Q: What does DFT (r2SCAN) give for ordered Cs₀.₅Li₀.₅AgBr₂ (I222)?
A: The hole mass (harmonic mean over directions) is 0.823 m_e.

Q: What does DFT (r2SCAN) give for Y₃LuNi₁₆Cd₄ (P4̄3m)?
A: The density is 9.024 g/cm³, the mean distance to the nearest neighbour is 2.576 Å, the lattice constant a is 6.958 Å, the mean distance from Y to its 16 nearest neighbours is 2.923 Å and the mean distance from Lu to its 16 nearest neighbours is 2.903 Å.

Task: estimate the HSEsol result for P_B in NiB (Cmcm) (1 out of 12).
Answer: density of states within about 0.4 eV of the Fermi level 0.220 states/eV per atom

Q: What does DFT (LDA) give for Sn substituting for Al in zinc-blende AlAs (F-43m) (6.25% Sn) (remark: doubtful)?
A: The net spin moment of the cell is 0.323 μB and the largest spin moment on one atom is 0.046 μB.